DFT results

crystal & system & method & remark & result \\
\hline
amorphous In-Zn-O with In:Zn = 1:3 & O atom (bonded to 4 Zn; 3.73 Å from the defect) at interstitial H (charge +1; as a hydroxyl; nearest metals Zn at 2.4 Å, Zn at 2.4 Å, Zn at 2.5 Å, Zn at 2.5 Å and In at 3.0 Å) & r²SCAN & such values missed their lab check; a learned potential made the glass; includes a lasting rearrangement of the glass; the sign means little, as η is near 1 & ¹⁷O quadrupole coupling C_Q (eQV_zz/h) 2.53 MHz; asymmetry parameter η of the electric field gradient tensor 0.98 \\
Hf on the Si site near the interface of HfO2 on Si(001) & interface 2 (lower Si (001) face vs. HfO2), 0.4 Å into a-HfO2, site with bonds to 2 O and 2 Si & r²SCAN & one site in one model; includes a wider rearrangement of the stack; the same calculation in HSE06 missed its lab check & effective electron correlation energy, U_eff, of the defect in charge state 0 1.21 eV \\
O vacancy with extra NH, near the a-SiO2/a-InGaZnO4 interface & z = 0.3 Å into amorphous SiO2, with z = 0 at interface 1 & HSE06 & one site in one model; not checked against measurements & binding energy with respect to a gas-phase NH radical, positive when bound, with charge q = 0 before and after 5.91 eV \\
loss of one H atom from adsorbed PH2 to the surface, forming PH* and H*, on Al-terminated Ni2Al3(10-11) & - & rev-vdW-DF2 & not checked against measurements & ΔE_rxn (species adsorbed separately) -0.41 eV \\